First-principles data

We ran r2SCAN ΔSCF on r2SCAN+rVV10 geometries on a C atom (in C2F3O2; bonded to 2 O and C) of the adsorbed product of the step OH* + CF3COOH → O2CCF3* + H2O on hydroxylated monoclinic HfO2(-111), with 2.3 terminal OH and 2.3 bridging OH per nm² (coverage 0.76 per nm²) (remark: not checked against measurements; the product may have lower forms) and found that its C 1s BE shift due to initial-state effects (ref. C bound to 2 O and C in CF$_3$COOH vapour) is -0.14 eV.
We ran r2SCAN ΔSCF on r2SCAN+rVV10 geometries on a C atom (bonded to 3 H and N; one of 4 alike) of intact adsorbed SiMe2(NMe2)2 on pristine TiN(100) (surface coverage 0.86 nm⁻²) (remark: not checked against measurements) and found that its initial-state part of the C 1s shift (relative to C bonded to 3 H and N in gaseous SiMe2(NMe2)2, after adding the adsorbate-free surface's work function) is 1.01 eV.
When a C atom (bonded to H, C and N; one of 2 alike) of intact adsorbed 1,3-dimethylimidazol-2-ylidene on Cl–Si(100)(2×1) with one Si–Cl bond per dimer atom (surface coverage 0.85 nm⁻²) is calculated with r2SCAN ΔSCF on r2SCAN+rVV10 geometries (remark: not checked against measurements; a bond of the surface opens), the initial-state part of the C 1s shift (relative to C bonded to H, C and N in gaseous IMe) is 2.51 eV.
When a C atom (bonded to 3 H and Si; one of 6 alike) of intact adsorbed SiMe3(NHSiMe3) on pristine Ru(0001) (surface coverage 0.99 nm⁻²) is calculated with r2SCAN ΔSCF on r2SCAN+rVV10 geometries (remark: not checked against measurements; at best metastable, as a reacted form is lower), the initial-state part of the C 1s shift (relative to C bonded to 3 H and Si in gaseous SiMe3(NHSiMe3), after adding the adsorbate-free surface's work function) is 1.23 eV.